DFT results

Compound  Space group  Method  Result
tetragonal As₂IrLaRh  P4/nmm  MACE-MPA-0 (machine-learned potential)  arithmetic mean of the Voigt and Reuss shear moduli 41.98 GPa; VRH-averaged elastic modulus E 113.7 GPa; C11 182.5 GPa; C12 92.87 GPa; C13 106.5 GPa; C33 196.8 GPa
Nb2TaMo6  C2/m  PET-OMat-S (machine-learned potential)  arithmetic mean of the Voigt and Reuss shear moduli 82.90 GPa; VRH-averaged elastic modulus E 221.8 GPa; highest Γ-point phonon frequency of the simulation cell 251.2 cm^-1; polycrystalline Poisson's ratio ν (Hill average) 0.338; polycrystalline P-wave velocity 5.667 km s⁻¹; transverse sound velocity vt of the polycrystalline aggregate 2.807 km s⁻¹
orthorhombic As₂Ni₂Yb  Fmmm  MACE-MPA-0 (machine-learned potential)  arithmetic mean of the Voigt and Reuss shear moduli 44.73 GPa; VRH-averaged elastic modulus E 117.2 GPa; C11 177.9 GPa; C12 34.46 GPa; C13 80.99 GPa; C33 188.3 GPa
orthorhombic ordered MnAl₂.₅Ga₀.₅  Pnnm  MACE-MPA-0 (machine-learned potential)  arithmetic mean of the Voigt and Reuss shear moduli 54.22 GPa; VRH-averaged elastic modulus E 136.3 GPa; highest Γ-point phonon frequency of the simulation cell 333.4 cm^-1; alloy formation enthalpy from the P42/mnm parent compounds MnGa₃ and MnAl₃ 2.049 meV atom⁻¹; polycrystalline Poisson's ratio ν (Hill average) 0.258; polycrystalline P-wave velocity 6.401 km s⁻¹